DFT results

Q: What does r2SCAN give for rhombohedral Ti9In3H2 (space group R-3m)?
A: The density is 5.96 g/cm³, the energy above competing phases is 18 meV/atom, the cohesive energy is 4.13 eV/atom and the states at Fermi level is 0.88 per eV per atom.

Task: estimate the r2SCAN+rVV10 result for trigonal MgIn2S4 (space group P-3m1).
Answer: density 3.83 g/cm³, energy above competing phases 37 meV/atom and cohesive energy 3.79 eV/atom
As measured, MgIn2S4 (spinel, Fd-3m) has a density of 4.132 g/cm³ (X-ray density).

Task: estimate the r2SCAN result for tetragonal YNiSi (space group I41md).
Answer: density 5.39 g/cm³, energy above competing phases -23 meV/atom, cohesive energy 5.32 eV/atom and states at Fermi level 0.63 per eV per atom

Q: What does r2SCAN+rVV10 give for tetragonal BaMgTe2 (space group I4/mcm)?
A: The density is 5.25 g/cm³, the energy above competing phases is 51 meV/atom and the cohesive energy is 3.79 eV/atom.

Q: What does r2SCAN+rVV10 give for monoclinic NaSb(PO4)2 (space group C2/m)?
A: The density is 3.77 g/cm³, the energy above competing phases is 9 meV/atom and the cohesive energy is 4.99 eV/atom.

Task: estimate the r2SCAN result for tetragonal Mn2ZnAs2 (space group P42/nmc).
Answer: density 5.36 g/cm³, energy above competing phases 5 meV/atom and cohesive energy 3.09 eV/atom

Task: estimate the r2SCAN+D4 result for cubic TiS2 (space group Fd-3m).
Answer: density 3.20 g/cm³ and energy above competing phases 15 meV/atom
In experiments on TiS2 (C6, P-3m1), the density is 3.27 g/cm³.

Q: What does r2SCAN give for LiMoN2 (space group P63/mmc)?
A: The density is 5.73 g/cm³ and the states at Fermi level is 0.62 per eV per atom.

Q: What does r2SCAN give for monoclinic Zn2MoO4(TeO3) (space group P21)?
A: The density is 4.96 g/cm³, the energy above competing phases is -9 meV/atom and the cohesive energy is 4.49 eV/atom.
When it is measured, the density is 4.978 g/cm³ (monoclinic, from X-ray cell).

Task: estimate the r2SCAN+rVV10 result for monoclinic Sr2GaNbO6 (space group C2/m).
Answer: density 5.92 g/cm³, energy above competing phases -46 meV/atom and cohesive energy 6.13 eV/atom

Task: estimate the r2SCAN+rVV10 result for orthorhombic Na2RuONBr5 (space group Pmn21) (ISPIN = 1).
Answer: density 3.73 g/cm³ and cohesive energy 3.34 eV/atom

Q: What does r2SCAN+rVV10 give for trigonal Pd2In3 (space group P-3m1)?
A: The density is 9.41 g/cm³, the energy above competing phases is -36 meV/atom, the cohesive energy is 3.92 eV/atom and the states at Fermi level is 0.26 per eV per atom.

Task: estimate the r2SCAN result for monoclinic Zn3In2Ge3N8 (space group Pc).
Answer: density 6.36 g/cm³, energy above competing phases 32 meV/atom and cohesive energy 3.94 eV/atom

Task: estimate the r2SCAN result for cubic Na6MgCH4Cl8 (space group F-43m).
Answer: density 2.02 g/cm³, energy above competing phases 42 meV/atom and cohesive energy 3.39 eV/atom

Q: What does r2SCAN+rVV10 give for TlAsF6 (space group R-3)?
A: The density is 5.66 g/cm³, the energy above competing phases is -169 meV/atom and the cohesive energy is 3.71 eV/atom.

Task: estimate the r2SCAN+rVV10 result for orthorhombic KBi(IO3)4 (space group Pnc2).
Answer: density 5.75 g/cm³, energy above competing phases -5 meV/atom and cohesive energy 3.14 eV/atom

Task: estimate the r2SCAN result for RbPd4AuP2 (space group I4/mmm).
Answer: density 6.08 g/cm³, cohesive energy 3.68 eV/atom and states at Fermi level 0.401 per eV per atom

Q: What does r2SCAN give for tetragonal Nb5Te4 (space group I4/m) (ISPIN = 1)?
A: The density is 7.52 g/cm³, the cohesive energy is 5.04 eV/atom and the states at Fermi level is 0.259 per eV per atom.

Task: estimate the r2SCAN+D4 result for trigonal LiCd2BrCl4 (space group P-3m1).
Answer: density 3.82 g/cm³ and energy above competing phases 18 meV/atom

Task: estimate the r2SCAN result for tetragonal KAlSi (space group I41md).
Answer: density 2.03 g/cm³, energy above competing phases 285 meV/atom, cohesive energy 2.91 eV/atom and states at Fermi level 0.35 per eV per atom

Task: estimate the r2SCAN result for Heusler ScNi2Sn.
Answer: density 7.80 g/cm³, energy above competing phases 4 meV/atom, cohesive energy 4.68 eV/atom and states at Fermi level 0.57 per eV per atom

Task: estimate the r2SCAN result for rhombohedral Ti2CuBe16 (space group R3m).
Answer: density 2.96 g/cm³, energy above competing phases -7 meV/atom, cohesive energy 4.11 eV/atom and states at Fermi level 0.19 per eV per atom

Task: estimate the r2SCAN result for rock-salt InSe.
Answer: density 6.39 g/cm³, cohesive energy 3.01 eV/atom and states at Fermi level 0.51 per eV per atom
As measured, InSe (phase not stated) has a density of 5.55 g/cm³.

Q: What does r2SCAN give for cubic MoZn7 (space group Fm-3m)?
A: The density is 8.05 g/cm³, the energy above competing phases is 23 meV/atom, the cohesive energy is 2.01 eV/atom and the states at Fermi level is 0.27 per eV per atom.

Q: What does r2SCAN give for tetragonal Ir3Si (space group I4/mcm)?
A: The density is 18.26 g/cm³, the energy above competing phases is 29 meV/atom and the states at Fermi level is 0.60 per eV per atom.
When it is measured, the density is 18.511 g/cm³ (X-ray).

Task: estimate the r2SCAN+rVV10 result for tetragonal LiGaSnSe4 (space group I-4).
Answer: density 4.68 g/cm³, energy above competing phases 24 meV/atom and cohesive energy 3.46 eV/atom

Task: estimate the r2SCAN+rVV10 result for monoclinic AlPO4 (space group C2/c).
Answer: density 2.74 g/cm³ and cohesive energy 5.98 eV/atom
As measured, AlPO4 (hexagonal, P3121) has a density of 2.59 g/cm³ (298 K).

Q: What does r2SCAN give for cubic perovskite CsMgH3?
A: The density is 3.49 g/cm³, the energy above competing phases is 56 meV/atom and the cohesive energy is 2.16 eV/atom.

Task: estimate the r2SCAN+rVV10 result for rhombohedral RbCl3 (space group R-3m).
Answer: density 2.86 g/cm³, energy above competing phases 20 meV/atom and cohesive energy 2.47 eV/atom

Task: estimate the PBEsol result for rhombohedral LuHfSbTe (space group R3m).
Answer: density 9.95 g/cm³ and states at Fermi level 0.54 per eV per atom

Q: What does r2SCAN give for hexagonal Rb3LuGe3O9 (space group P63/mmc)?
A: The density is 4.35 g/cm³ and the cohesive energy is 4.94 eV/atom.

Task: estimate the r2SCAN result for tetragonal Ra7BaPt (space group I4mm).
Answer: density 5.45 g/cm³, energy above competing phases 32 meV/atom, cohesive energy 2.21 eV/atom and states at Fermi level 0.74 per eV per atom